{"compound": "KBe2BO3F2", "space_group": "R32", "system": "Cl substituting for O, 1 in 12", "method": "r²SCAN", "net spin moment of the cell [μB]": 1, "largest spin moment on one atom [μB]": 0.122}